Simulation summary

Compound; Symmetry; System; Theory; E_surf [J/m2]
Pd₃Te₈; R3̄, no. 148; (022̄1) surface plane; r²SCAN+rVV10; 0.54
CePd₂In₆Sn; I4/mmm, no. 139; (116) surface plane; RPBE; 0.59